| crystal | space group | theory | remark | result |
|---|---|---|---|---|
| Cu3VSe2S2 | Cmm2, #35 | DFT-HSE06 | - | theoretical band gap 1.83 eV |
| FeVTe2 | P21/c, #14 | DFT-r2SCAN | the magnetic order is undecided | net moment 0.00 μB/atom |